Computed values

elemental iron (space group No. 139)
functional: PBE
density of states within about 0.4 eV of the Fermi level: 1.273 states/eV per atom
largest spin moment on one atom: 1.583 μB
experimental value: Fe (γ (fcc), Fm-3m): ordered moment 0.7 μB (for Fe, approximate, metastable γ-Fe at low temperature)

BaGa2 (space group No. 129), Sn(Ga) (site 2 of 2), 1 of 16 replaced
functional: PBE
density of states within about 0.4 eV of the Fermi level: 0.322 states/eV per atom